{"compound": "monoclinic Al1 As2 Ga3 N2", "space_group": "#6", "method": "r2SCAN-L", "theoretical band gap [eV]": 0.00}
{"compound": "rhombohedral N2 Nb1 Ru1 Zr1", "space_group": "#160", "system": "uniaxial [0001] strain of -2%", "method": "r²SCAN", "lattice constant a [Å]": 3.150, "lattice constant c [Å]": 21.54, "density [g/cm³]": 8.429, "mean distance to the nearest neighbour [Å]": 2.139, "shortest distance from Ru to its first shell of neighbours [Å]": 2.022, "longest distance from Ru to its first shell of neighbours [Å]": 2.022}
{"compound": "tetragonal Ag1 La1 O4 Ti1", "space_group": "#129", "system": "under 6 GPa pressure", "method": "HSE06", "theoretical smallest direct gap [eV]": 3.707}
{"compound": "rhombohedral Mg1 S4 Zn3", "space_group": "#160", "method": "vdW-DF-cx", "remark": "doubtful: it includes the strain energy of another functional's geometry", "energy of formation [eV/atom]": -1.00}
{"compound": "HgCdSeTe", "space_group": "P3m1", "system": "+1.2% uniaxial strain along [1-100]", "method": "PBEsol", "energy relative to the unstrained cell [meV/atom]": 0.416, "uniaxial stress, positive in tension [GPa]": 0.426}
{"compound": "tetragonal Cl4 F2 K2 S1", "space_group": "#139", "method": "WC", "hole mass (harmonic mean over directions) [m_e]": 1.826}
{"compound": "PbGeSi", "space_group": "P-3m1", "system": "-1.2% biaxial strain in the (0001) plane", "method": "r²SCAN", "lattice constant a [Å]": 3.745, "lattice constant c [Å]": 13.30, "density [g/cm³]": 6.329, "mean distance to the nearest neighbour [Å]": 2.502, "shortest distance from Pb to its first shell of neighbours [Å]": 2.800, "longest distance from Pb to its first shell of neighbours [Å]": 2.800}
{"compound": "tetragonal Hf5 N4", "space_group": "#87", "system": "-3.6% (110) biaxial strain, out-of-plane dimension fixed", "method": "r²SCAN", "theoretical band gap [eV]": 0.00}